Calculated properties

At the PBE level, the (100) surface plane of Au3 Bi1 [Pmmn] (6.8 Å slab) (remark: doubtful: it includes the strain energy of another functional's geometry) shows a surface formation energy of 0.64 J/m2. According to PET-MAD-S 1.6 (machine-learned potential), the (110) surface plane of β1-NiZn (5.8 Å slab) has a surface formation energy of 1.85 J/m2.